First-principles data

Within DFT-r2SCAN, CuAl2O4 spinel is found to have an atomisation energy per atom of 5.72 eV/atom.
NaH (Fm-3m) was studied in DFT-r2SCAN, where its atomisation energy per atom equals 1.99 eV/atom. Experiment gives it a cohesive energy of 91.7 kcal/mol (atomization energy per formula unit).
Within r2SCAN+rVV10, AlB2-type HfB2 (P6/mmm) is found to have an atomisation energy per atom of 7.53 eV/atom. Measurements on it find a cohesive energy of 494 kcal/mol (derived from the formation enthalpy).
Within RPA, zinc-blende HgSe (No. 216) (on the r2SCAN+rVV10 structure) is found to have an atomisation energy per atom of 1.61 eV/atom. Experimentally, it has a cohesive energy of 1.82 eV per atom (298 K).
Within DFT-r2SCAN, YAB (YAl3(BO3)4) is found to have an atomisation energy per atom of 6.77 eV/atom.
wurtzite-stannite Li2CdGeS4 was studied in r2SCAN+rVV10, where its atomisation energy per atom equals 3.61 eV/atom.
tetragonal AgInS2 was studied in DFT-r2SCAN, where its atomisation energy per atom equals 3.37 eV/atom.
Pd2ZrSn (No. 225) was studied in r2SCAN+rVV10, where its atomisation energy per atom equals 5.36 eV/atom.
CaB6 (No. 221) was studied in DFT-r2SCAN, where its atomisation energy per atom equals 6.08 eV/atom.
CaC2 (No. 139) (on the r2SCAN structure) was studied in diffusion Monte Carlo, where its atomisation energy per atom equals 5.86 eV/atom.
mcconnellite (CuCrO2) was studied in DFT-r2SCAN, where its atomisation energy per atom equals 5.03 eV/atom.
Within RPA, 3R-ZrCl2 (on the r2SCAN+rVV10 structure) is found to have an atomisation energy per atom of 4.63 eV/atom.
orthorhombic LaInO3 (Pnma) was studied in DFT-r2SCAN, where its atomisation energy per atom equals 5.76 eV/atom.
La4FeSb2Se10 (Pbcm) was studied in DFT-r2SCAN, where its atomisation energy per atom equals 4.48 eV/atom.
schreibersite (Fe3P) was studied in r2SCAN+rVV10, where its atomisation energy per atom equals 4.86 eV/atom.
B2 TiFe was studied in r2SCAN+rVV10, where its atomisation energy per atom equals 5.16 eV/atom.